{"compound": "freestanding (111)-oriented Hf0.5Zr0.5O2 thin film 5 cation layers thick, cut from the ferroelectric orthorhombic Pca2_1 phase", "system": "polar axis c, Hf and Zr in alternate planes, with 1 HCl taken up on each face per 45 Å² cell", "method": "r²SCAN+rVV10", "remark": "not checked against measurements", "mean bond length of Cl bound to 1 cation (at the polarization's negative face) [Å]": 2.47, "mean Bader charge of Cl bound to 1 cation (at the polarization's negative face) [e]": -0.67, "average bond length of 2-fold coordinated O at the negative polar surface [Å]": 1.99, "mean Bader charge qB of oxygen with 2 cation neighbours at the negatively polarised face [e]": -1.25, "average bond length of 3-fold coordinated O at the negative polar surface [Å]": 2.13, "mean Bader charge qB of oxygen with 3 cation neighbours at the negatively polarised face [e]": -1.32}
{"compound": "freestanding (111)-oriented ZrO2 thin film 5 cation layers thick, cut from the ferroelectric orthorhombic Pca2_1 phase", "system": "polar axis c, with 3 HCl taken up on each face per 46 Å² cell", "method": "r²SCAN+rVV10", "remark": "not checked against measurements; it may have no barrier to the lower form; only metastable", "mean bond length of Cl bound to 1 cation (at the polarization's positive face) [Å]": 2.59, "mean Bader charge of Cl bound to 1 cation (at the polarization's positive face) [e]": -0.71, "mean M–(μ_2-Cl) bond distance on the face with positive bound charge [Å]": 2.72, "average Bader charge of 2-fold coordinated Cl on the positive polar surface [e]": -0.70, "mean M–(μ_3-Cl) bond distance on the face with positive bound charge [Å]": 2.72, "average Bader charge of 3-fold coordinated Cl on the positive polar surface [e]": -0.68}